Calculated properties

According to r²SCAN+rVV10+SOC, Ta3Mn3Ir3Al2Tl (space group Imm2) (-2.25% biaxial strain parallel to (001)) has an E_strained − E_unstrained of 18.50 meV per atom and a mean in-plane stress (negative in compression) of -9.121 GPa.

According to SevenNet-0 (machine-learned potential), Ge3Si2C (space group P3m1) (under biaxial strain of +1% in the (10-10) plane, other dimensions fixed) has an E_strained − E_unstrained of 2.117 meV per atom and a mean in-plane stress (negative in compression) of 1.846 GPa.

According to GFN1-xTB (tight binding), 2H-tungsten diselenide (uniaxial strain ∥ [11-20]: +1%, transverse dimensions constant) has an E_strained − E_unstrained of 1.051 meV per atom and a σ (uniaxial, tension positive) of 1.746 GPa.

According to PET-MAD-S 1.6 (machine-learned potential), zircon lutetium orthovanadate (+2% uniaxial deformation along [110]) has an E_strained − E_unstrained of 1.123 meV per atom and a σ (uniaxial, tension positive) of 1.410 GPa.

At the PET-MAD-S 1.6+D3(BJ) (machine-learned potential) level, α-PbO2-type GeO2 (space group Pbcn) (+1.5% biaxial strain in the (001) plane) shows an E_strained − E_unstrained of 5.646 meV per atom and a mean in-plane stress (negative in compression) of 6.490 GPa.

According to PET-OMat-S (machine-learned potential), Sr2CaO3 (space group P-3m1) (under biaxial strain of +1% in the (0001) plane, other dimensions fixed) has an E_strained − E_unstrained of 2.172 meV per atom and a mean in-plane stress (negative in compression) of 2.085 GPa.

At the rVV10 level, Sn3PtS6Se2 (space group P3m1) (uniaxial strain ∥ [11-20]: +2.4%, transverse dimensions constant) shows an E_strained − E_unstrained of 4.816 meV per atom and a σ (uniaxial, tension positive) of 2.657 GPa.

According to r²SCAN50, TaAs (tantalum arsenide) (space group I4_1md) (strained +3% in shear between [001] and [110]) has an E_strained − E_unstrained of -3.824 meV per atom and a σ_shear of 2.374 GPa.